Relaxed structures from a DFT study of Ge on Ga's site at the threading edge (a-type) dislocation in GaN (P63mc)

They can include metastable forms and reference structures, such as a clean host or a free molecule. Learned potentials proposed many of the starting structures, and made any amorphous part.

The defect in the dipole's cell (Ga339GeN340, charge +1), relaxed in r2SCAN:
680
Lattice="27.1075 0 -0.0001 1.6682 27.6389 -0.0003 0 0 10.3674" pbc="T T T"
Ga 19.473 0.197 0.004
Ga 22.829 0.222 0.001
Ga 16.095 0.311 0.004
Ga 26.229 0.372 -0.001
Ga 12.699 0.499 0.003
Ga 2.533 0.551 -0.001
Ga 5.934 0.696 0
Ga 9.302 0.677 0.001
Ga 18.137 14.021 0
Ga 22.677 16.632 0
Ga 19.671 16.692 0.004
Ga 25.607 16.948 -0.001
Ga 16.746 17.024 0.003
Ga 13.756 17.239 0.002
Ga 10.71 17.379 -0.001
Ga 18.444 19.756 0.02
Ga 15.433 19.967 0.01
Ga 12.338 20.106 0.003
Ga 9.197 20.175 -0.001
Ga 17.473 22.596 0.019
Ga 14.161 22.777 0.005
Ga 10.881 22.884 0.001
Ga 22.835 25.087 0.015
Ga 19.375 25.192 0.015
Ga 26.274 25.271 0.001
Ga 15.975 25.371 0.009
Ga 2.575 25.458 -0.001
Ga 12.604 25.545 0.003
Ga 9.272 25.624 0
Ga 21.186 19.219 0.143
Ga 20.726 22.467 0.128
N 23.937 19.697 1.839
N 18.028 8.433 1.945
N 21.159 8.382 1.945
N 24.297 8.425 1.943
N 14.934 8.572 1.944
N 27.405 8.562 1.941
N 3.322 8.786 1.932
N 11.918 8.787 1.935
N 6.14 9.187 1.884
N 9.101 9.182 1.885
N 19.631 11.182 1.937
N 22.698 11.171 1.936
N 16.594 11.319 1.939
N 25.746 11.293 1.935
N 1.633 11.522 1.933
N 13.605 11.539 1.937
N 4.567 11.821 1.918
N 10.674 11.824 1.92
N 7.622 11.941 1.914
N 21.167 13.924 1.927
N 24.189 14.008 1.927
N 18.157 14.051 1.934
N 15.186 14.298 1.94
N 27.161 14.264 1.933
N 3.029 14.514 1.93
N 12.21 14.529 1.934
N 6.078 14.656 1.928
N 9.165 14.66 1.93
N 19.695 16.746 1.923
N 22.663 16.68 1.909
N 25.587 16.99 1.929
N 16.764 17.052 1.943
N 1.468 17.232 1.936
N 13.768 17.261 1.943
N 4.523 17.38 1.936
N 7.621 17.433 1.938
N 10.717 17.393 1.94
N 21.217 19.507 1.938
N 18.433 19.792 1.947
N 26.91 19.937 1.932
N 2.892 20.082 1.939
N 12.337 20.112 1.948
N 6.038 20.165 1.943
N 9.196 20.175 1.946
N 19.471 0.167 1.971
N 22.824 0.191 1.967
N 16.107 0.27 1.971
N 26.223 0.333 1.963
N 2.528 0.513 1.964
N 12.707 0.463 1.969
N 5.933 0.671 1.97
N 9.305 0.652 1.972
N 17.834 2.92 1.963
N 21.147 2.886 1.961
N 24.474 2.939 1.96
N 14.489 3.044 1.964
N 0.74 3.075 1.96
N 11.086 3.245 1.969
N 4.16 3.266 1.966
N 7.625 3.448 1.981
N 19.525 5.626 1.955
N 22.783 5.628 1.954
N 16.262 5.703 1.957
N 26.062 5.708 1.955
N 2.28 5.867 1.958
N 12.957 5.858 1.962
N 5.697 6.141 1.97
N 9.552 6.131 1.972
N 15.427 19.982 1.95
N 21.025 22.338 2.011
N 24.725 22.479 1.964
N 17.521 22.559 1.98
N 28.124 22.69 1.955
N 4.331 22.831 1.954
N 14.169 22.758 1.965
N 7.612 22.894 1.955
N 10.882 22.87 1.959
N 19.408 25.129 1.983
N 22.824 25.065 1.983
N 26.264 25.231 1.964
N 15.99 25.331 1.973
N 2.568 25.42 1.96
N 12.611 25.518 1.967
N 5.938 25.563 1.961
N 9.273 25.601 1.964
Ga 23.066 21.44 2.537
Ga 19.483 2.024 2.593
Ga 22.819 2.044 2.591
Ga 16.136 2.123 2.594
Ga 26.189 2.174 2.591
Ga 12.748 2.311 2.596
Ga 2.487 2.354 2.593
Ga 5.919 2.531 2.597
Ga 9.325 2.515 2.598
Ga 21.153 4.73 2.59
Ga 17.875 4.766 2.59
Ga 24.44 4.781 2.588
Ga 0.655 4.911 2.588
Ga 14.572 4.887 2.591
Ga 4.049 5.104 2.593
Ga 11.196 5.087 2.595
Ga 7.63 5.315 2.633
Ga 16.431 7.542 2.591
Ga 19.577 7.466 2.59
Ga 22.742 7.467 2.589
Ga 25.899 7.544 2.589
Ga 1.904 7.689 2.589
Ga 13.334 7.685 2.592
Ga 4.918 7.902 2.589
Ga 10.324 7.897 2.591
Ga 21.161 10.212 2.589
Ga 18.072 10.266 2.591
Ga 24.257 10.256 2.589
Ga 15.027 10.413 2.59
Ga 27.316 10.398 2.587
Ga 3.206 10.625 2.583
Ga 12.037 10.63 2.585
Ga 6.122 10.976 2.582
Ga 9.121 10.974 2.583
Ga 19.627 12.999 2.589
Ga 22.699 12.987 2.587
Ga 25.747 13.117 2.585
Ga 16.599 13.151 2.589
Ga 1.622 13.361 2.583
Ga 13.622 13.382 2.587
Ga 4.591 13.63 2.585
Ga 10.653 13.635 2.587
Ga 7.623 13.739 2.585
Ga 21.16 15.72 2.587
Ga 24.208 15.812 2.586
Ga 18.141 15.869 2.588
Ga 15.195 16.14 2.591
Ga 27.163 16.098 2.586
Ga 3.04 16.339 2.586
Ga 12.204 16.355 2.59
Ga 6.086 16.473 2.586
Ga 9.159 16.478 2.588
Ga 22.629 18.468 2.561
Ga 19.737 18.554 2.583
Ga 25.512 18.821 2.573
Ga 16.856 18.893 2.6
Ga 1.398 19.065 2.587
Ga 13.838 19.095 2.595
Ga 4.489 19.208 2.586
Ga 10.748 19.221 2.59
Ga 7.62 19.26 2.587
Ga 19.14 21.523 2.619
Ga 26.512 21.739 2.581
Ga 15.768 21.792 2.596
Ga 2.72 21.905 2.583
Ga 12.487 21.939 2.591
Ga 5.989 21.995 2.586
Ga 9.238 22.006 2.588
Ga 21.104 24.209 2.612
Ga 24.595 24.318 2.588
Ga 17.642 24.399 2.601
Ga 28.021 24.52 2.587
Ga 14.252 24.594 2.595
Ga 4.286 24.665 2.588
Ga 7.612 24.731 2.59
Ga 10.92 24.708 2.592
Ga 22.819 26.94 2.594
Ga 19.437 26.994 2.599
Ga 26.224 27.076 2.591
Ga 16.033 27.178 2.597
Ga 2.529 27.256 2.591
Ga 5.927 27.407 2.591
Ga 12.637 27.367 2.594
Ga 9.282 27.45 2.593
Ga 7.619 8.456 2.713
N 21.154 4.744 4.547
N 17.878 4.778 4.549
N 24.438 4.799 4.546
N 0.649 4.934 4.547
N 16.44 7.537 4.536
N 19.58 7.467 4.537
N 22.74 7.469 4.536
N 25.89 7.544 4.533
N 1.884 7.68 4.528
N 13.354 7.671 4.531
N 4.882 7.877 4.518
N 10.36 7.868 4.52
N 7.619 8.159 4.505
N 21.162 10.206 4.531
N 24.261 10.249 4.529
N 18.068 10.255 4.532
N 15.021 10.393 4.531
N 27.323 10.383 4.527
N 3.213 10.607 4.523
N 12.029 10.608 4.526
N 6.137 10.934 4.5
N 9.107 10.93 4.501
N 19.621 12.987 4.525
N 22.705 12.978 4.523
N 16.583 13.128 4.528
N 25.761 13.103 4.523
N 1.635 13.344 4.525
N 13.607 13.36 4.53
N 4.605 13.609 4.517
N 10.638 13.612 4.52
N 7.623 13.719 4.514
N 21.162 15.703 4.515
N 18.121 15.839 4.521
N 24.224 15.797 4.515
N 15.186 16.119 4.534
N 27.163 16.087 4.526
N 3.046 16.323 4.526
N 12.195 16.338 4.531
N 6.089 16.461 4.525
N 9.155 16.465 4.527
N 22.659 18.43 4.465
N 19.698 18.491 4.494
N 25.476 18.824 4.504
N 16.868 18.874 4.541
N 1.384 19.054 4.532
N 13.846 19.082 4.542
N 4.485 19.202 4.534
N 10.75 19.215 4.539
N 7.619 19.256 4.536
N 23.08 21.456 4.523
N 26.496 21.749 4.549
N 2.71 21.915 4.545
N 5.986 22.004 4.545
N 9.241 22.015 4.547
N 19.483 2.041 4.557
N 16.138 2.141 4.558
N 22.82 2.067 4.554
N 26.19 2.205 4.552
N 12.748 2.337 4.56
N 2.488 2.387 4.556
N 9.323 2.536 4.568
N 5.92 2.554 4.567
N 14.579 4.902 4.551
N 4.043 5.13 4.557
N 11.201 5.109 4.559
N 7.628 5.326 4.592
N 19.179 21.538 4.592
N 15.79 21.799 4.565
N 12.498 21.946 4.553
N 21.116 24.193 4.587
N 17.652 24.418 4.569
N 24.593 24.354 4.557
N 28.017 24.548 4.551
N 14.258 24.614 4.561
N 4.285 24.688 4.551
N 10.923 24.726 4.555
N 7.613 24.75 4.552
N 19.441 27.003 4.568
N 22.819 26.957 4.565
N 26.225 27.109 4.556
N 16.034 27.203 4.563
N 2.53 27.29 4.554
N 5.929 27.434 4.557
N 12.636 27.391 4.561
N 9.283 27.472 4.559
Ga 19.473 0.196 5.188
Ga 22.831 0.225 5.185
Ga 16.103 0.299 5.188
Ga 26.229 0.373 5.183
Ga 12.702 0.496 5.187
Ga 2.533 0.55 5.183
Ga 5.934 0.695 5.183
Ga 9.303 0.676 5.185
Ga 17.833 2.943 5.183
Ga 21.149 2.908 5.182
Ga 24.477 2.967 5.18
Ga 0.742 3.108 5.179
Ga 14.487 3.07 5.182
Ga 4.161 3.302 5.18
Ga 11.084 3.277 5.181
Ga 7.625 3.46 5.182
Ga 19.527 5.635 5.179
Ga 22.783 5.639 5.178
Ga 16.266 5.711 5.177
Ga 26.059 5.72 5.175
Ga 2.275 5.88 5.17
Ga 12.963 5.867 5.172
Ga 5.701 6.169 5.167
Ga 9.549 6.157 5.168
Ga 18.028 8.423 5.18
Ga 21.159 8.375 5.18
Ga 24.297 8.417 5.178
Ga 27.403 8.548 5.178
Ga 14.937 8.555 5.181
Ga 3.315 8.764 5.176
Ga 11.925 8.763 5.178
Ga 6.172 9.13 5.155
Ga 9.07 9.124 5.156
Ga 19.625 11.163 5.182
Ga 22.702 11.154 5.18
Ga 16.582 11.295 5.181
Ga 25.757 11.272 5.178
Ga 1.645 11.499 5.175
Ga 13.593 11.513 5.178
Ga 4.589 11.791 5.171
Ga 10.653 11.793 5.172
Ga 7.623 11.915 5.169
Ga 21.164 13.896 5.182
Ga 18.137 14.018 5.183
Ga 24.204 13.981 5.179
Ga 27.179 14.24 5.175
Ga 15.166 14.27 5.18
Ga 3.05 14.491 5.176
Ga 12.191 14.504 5.18
Ga 6.087 14.639 5.176
Ga 9.157 14.643 5.177
Ga 22.674 16.644 5.178
Ga 19.671 16.686 5.185
Ga 16.748 17.025 5.186
Ga 25.595 16.981 5.17
Ga 1.481 17.214 5.178
Ga 13.757 17.24 5.186
Ga 4.531 17.368 5.179
Ga 7.621 17.424 5.18
Ga 10.71 17.379 5.183
Ga 23.888 19.712 5.153
Ga 18.455 19.759 5.202
Ga 26.892 19.93 5.173
Ga 15.438 19.969 5.193
Ga 2.888 20.081 5.18
Ga 12.34 20.107 5.187
Ga 6.037 20.166 5.18
Ga 9.197 20.175 5.183
Ga 21.074 22.335 5.245
Ga 24.723 22.516 5.165
Ga 17.529 22.584 5.202
Ga 28.123 22.717 5.177
Ga 14.172 22.775 5.189
Ga 4.332 22.85 5.18
Ga 7.613 22.909 5.182
Ga 10.883 22.884 5.184
Ga 19.409 25.149 5.199
Ga 22.837 25.102 5.195
Ga 26.273 25.273 5.185
Ga 15.986 25.362 5.192
Ga 2.573 25.455 5.182
Ga 12.608 25.543 5.187
Ga 5.941 25.589 5.182
Ga 9.273 25.623 5.184
Ga 21.196 19.194 5.307
N 26.224 0.335 7.147
N 2.528 0.514 7.147
N 17.834 2.92 7.147
N 21.147 2.886 7.145
N 24.474 2.939 7.144
N 14.49 3.043 7.148
N 0.741 3.076 7.144
N 4.16 3.267 7.149
N 19.525 5.626 7.139
N 22.783 5.628 7.137
N 16.262 5.703 7.141
N 26.062 5.708 7.138
N 2.28 5.867 7.142
N 12.958 5.858 7.145
N 18.028 8.432 7.129
N 21.16 8.381 7.128
N 24.297 8.425 7.127
N 14.934 8.572 7.128
N 27.405 8.562 7.125
N 3.322 8.787 7.116
N 11.918 8.787 7.119
N 6.14 9.187 7.067
N 9.101 9.182 7.069
N 19.631 11.181 7.121
N 22.698 11.171 7.12
N 16.593 11.318 7.123
N 25.746 11.293 7.119
N 1.632 11.523 7.117
N 13.605 11.538 7.121
N 4.567 11.821 7.102
N 10.674 11.823 7.104
N 7.622 11.941 7.097
N 21.167 13.923 7.112
N 18.154 14.047 7.118
N 24.189 14.009 7.112
N 15.185 14.298 7.124
N 27.16 14.265 7.117
N 3.029 14.514 7.114
N 12.21 14.529 7.118
N 6.078 14.656 7.112
N 9.165 14.66 7.113
N 19.688 16.734 7.107
N 22.662 16.687 7.101
N 25.588 17.001 7.114
N 16.762 17.052 7.128
N 1.47 17.232 7.118
N 13.768 17.261 7.127
N 4.524 17.38 7.12
N 7.621 17.433 7.121
N 10.716 17.393 7.124
N 21.199 19.474 7.105
N 23.933 19.713 7.079
N 18.432 19.791 7.134
N 26.912 19.937 7.117
N 15.426 19.982 7.133
N 2.895 20.082 7.124
N 12.336 20.112 7.132
N 6.039 20.165 7.127
N 9.197 20.175 7.13
N 24.74 22.489 7.131
N 28.13 22.693 7.134
N 4.333 22.831 7.136
N 14.173 22.757 7.148
N 7.613 22.894 7.138
N 10.883 22.87 7.142
N 26.268 25.234 7.15
N 2.569 25.421 7.143
N 5.938 25.563 7.145
N 9.274 25.601 7.148
N 19.473 0.167 7.155
N 22.825 0.192 7.152
N 16.11 0.267 7.154
N 12.709 0.462 7.153
N 5.933 0.671 7.153
N 9.306 0.652 7.155
N 11.086 3.244 7.152
N 7.626 3.448 7.165
N 5.698 6.141 7.154
N 9.552 6.131 7.156
N 21.107 22.309 7.205
N 17.537 22.557 7.163
N 19.418 25.118 7.167
N 22.83 25.069 7.168
N 15.994 25.328 7.156
N 12.612 25.518 7.151
Ga 22.634 18.484 7.73
Ga 25.498 18.837 7.738
Ga 19.484 2.023 7.776
Ga 22.819 2.045 7.775
Ga 16.137 2.121 7.776
Ga 26.19 2.175 7.774
Ga 12.749 2.31 7.779
Ga 2.488 2.354 7.777
Ga 5.919 2.531 7.781
Ga 9.325 2.515 7.781
Ga 21.153 4.73 7.773
Ga 17.875 4.765 7.774
Ga 24.44 4.781 7.772
Ga 0.655 4.911 7.772
Ga 14.572 4.886 7.774
Ga 4.049 5.104 7.777
Ga 11.196 5.086 7.779
Ga 7.63 5.315 7.817
Ga 16.431 7.542 7.775
Ga 19.577 7.466 7.774
Ga 22.742 7.467 7.773
Ga 25.899 7.544 7.773
Ga 1.904 7.689 7.773
Ga 13.334 7.685 7.775
Ga 4.918 7.902 7.773
Ga 10.324 7.897 7.774
Ga 21.162 10.211 7.773
Ga 18.072 10.265 7.775
Ga 24.257 10.256 7.772
Ga 15.027 10.412 7.774
Ga 27.316 10.398 7.771
Ga 3.206 10.625 7.767
Ga 12.037 10.629 7.769
Ga 6.122 10.976 7.766
Ga 9.122 10.973 7.766
Ga 19.627 12.999 7.772
Ga 22.7 12.987 7.77
Ga 16.597 13.149 7.773
Ga 25.747 13.118 7.768
Ga 1.622 13.362 7.765
Ga 13.622 13.382 7.77
Ga 4.591 13.63 7.768
Ga 10.653 13.635 7.771
Ga 7.623 13.739 7.768
Ga 21.16 15.721 7.764
Ga 24.21 15.817 7.76
Ga 18.136 15.863 7.771
Ga 15.193 16.14 7.773
Ga 27.162 16.102 7.761
Ga 3.041 16.339 7.768
Ga 12.204 16.355 7.774
Ga 6.086 16.473 7.77
Ga 9.159 16.478 7.772
Ga 19.729 18.541 7.757
Ga 16.855 18.894 7.78
Ga 1.399 19.064 7.764
Ga 13.838 19.096 7.777
Ga 4.491 19.207 7.769
Ga 10.748 19.221 7.774
Ga 7.62 19.26 7.771
Ga 23.161 21.411 7.762
Ga 19.179 21.525 7.752
Ga 26.523 21.743 7.755
Ga 15.776 21.792 7.77
Ga 2.723 21.906 7.765
Ga 12.489 21.939 7.773
Ga 5.99 21.995 7.769
Ga 9.239 22.006 7.771
Ga 21.114 24.184 7.772
Ga 24.598 24.321 7.77
Ga 17.648 24.395 7.779
Ga 28.024 24.521 7.77
Ga 14.254 24.593 7.777
Ga 4.287 24.665 7.771
Ga 7.613 24.731 7.773
Ga 10.921 24.708 7.775
Ga 22.82 26.939 7.779
Ga 19.441 26.987 7.774
Ga 26.225 27.078 7.774
Ga 16.035 27.176 7.778
Ga 2.53 27.257 7.774
Ga 5.927 27.407 7.775
Ga 12.638 27.366 7.778
Ga 9.282 27.45 7.776
Ga 7.619 8.456 7.897
N 19.484 2.041 9.741
N 16.135 2.148 9.74
N 22.819 2.064 9.738
N 26.189 2.205 9.736
N 12.747 2.34 9.744
N 2.487 2.387 9.74
N 21.154 4.744 9.731
N 17.879 4.779 9.732
N 24.437 4.798 9.73
N 0.648 4.934 9.731
N 14.578 4.904 9.734
N 4.043 5.131 9.74
N 11.2 5.11 9.743
N 16.441 7.538 9.72
N 19.58 7.467 9.721
N 22.74 7.47 9.72
N 25.89 7.544 9.717
N 1.884 7.68 9.712
N 13.354 7.672 9.715
N 4.882 7.877 9.701
N 10.36 7.869 9.704
N 7.619 8.159 9.689
N 21.162 10.207 9.715
N 24.261 10.25 9.713
N 18.069 10.256 9.716
N 15.022 10.394 9.715
N 27.322 10.384 9.711
N 3.214 10.607 9.707
N 12.029 10.608 9.71
N 6.137 10.934 9.684
N 9.107 10.93 9.685
N 19.622 12.991 9.709
N 22.704 12.981 9.707
N 16.584 13.13 9.712
N 25.761 13.104 9.706
N 1.637 13.343 9.708
N 13.608 13.36 9.713
N 4.607 13.608 9.701
N 10.639 13.612 9.704
N 7.623 13.718 9.698
N 21.164 15.715 9.695
N 18.124 15.844 9.706
N 24.225 15.8 9.693
N 15.186 16.119 9.717
N 27.17 16.085 9.705
N 3.049 16.322 9.709
N 12.195 16.337 9.715
N 6.09 16.46 9.709
N 9.155 16.464 9.711
N 19.711 18.504 9.679
N 22.681 18.463 9.681
N 25.474 18.822 9.714
N 16.867 18.875 9.724
N 1.385 19.048 9.712
N 13.844 19.081 9.725
N 4.486 19.2 9.717
N 10.75 19.214 9.722
N 7.619 19.255 9.719
N 23.351 21.317 9.722
N 26.548 21.75 9.728
N 15.772 21.798 9.743
N 2.724 21.914 9.728
N 12.493 21.945 9.736
N 5.99 22.004 9.728
N 9.241 22.014 9.731
N 24.593 24.334 9.743
N 14.253 24.616 9.744
N 28.022 24.55 9.735
N 4.286 24.689 9.735
N 10.921 24.726 9.739
N 7.613 24.75 9.736
N 19.433 27.023 9.746
N 26.224 27.107 9.74
N 16.03 27.209 9.745
N 2.531 27.291 9.737
N 5.929 27.435 9.741
N 12.635 27.392 9.745
N 9.282 27.473 9.743
N 9.323 2.537 9.752
N 5.92 2.555 9.75
N 7.628 5.326 9.775
N 19.122 21.554 9.754
N 21.079 24.212 9.759
N 17.638 24.426 9.753
N 22.816 26.946 9.751
Ga 6.173 9.13 10.338
Ga 9.07 9.124 10.339
Ge 23.93 19.661 10.336
Ga 17.833 2.944 10.366
Ga 21.149 2.909 10.365
Ga 24.477 2.966 10.364
Ga 0.742 3.108 10.363
Ga 14.485 3.074 10.366
Ga 4.161 3.302 10.363
Ga 11.083 3.279 10.365
Ga 7.624 3.461 10.366
Ga 19.527 5.636 10.362
Ga 22.783 5.639 10.361
Ga 16.266 5.712 10.361
Ga 26.059 5.72 10.358
Ga 2.275 5.88 10.354
Ga 12.963 5.869 10.356
Ga 5.701 6.169 10.351
Ga 9.549 6.157 10.352
Ga 18.028 8.424 10.364
Ga 21.159 8.376 10.363
Ga 24.297 8.418 10.362
Ga 27.402 8.548 10.361
Ga 14.937 8.556 10.364
Ga 3.316 8.764 10.36
Ga 11.925 8.763 10.362
Ga 19.626 11.165 10.365
Ga 22.701 11.155 10.364
Ga 16.582 11.296 10.365
Ga 25.757 11.272 10.362
Ga 1.646 11.497 10.358
Ga 13.593 11.513 10.361
Ga 4.589 11.79 10.354
Ga 10.653 11.793 10.356
Ga 7.623 11.915 10.353
Ga 21.165 13.901 10.365
Ga 24.204 13.979 10.363
Ga 27.183 14.235 10.359
Ga 15.166 14.27 10.364
Ga 3.052 14.489 10.36
Ga 12.191 14.504 10.363
Ga 6.088 14.639 10.359
Ga 9.157 14.643 10.361
Ga 1.487 17.21 10.364
Ga 4.533 17.366 10.363
Ga 7.622 17.423 10.364
Ga 26.922 19.942 10.365
Ga 2.893 20.079 10.362
Ga 6.038 20.166 10.364
Ga 24.795 22.502 10.365
Ga 28.147 22.721 10.363
Ga 4.339 22.851 10.364
Ga 7.614 22.909 10.366
Ga 5.942 25.59 10.366
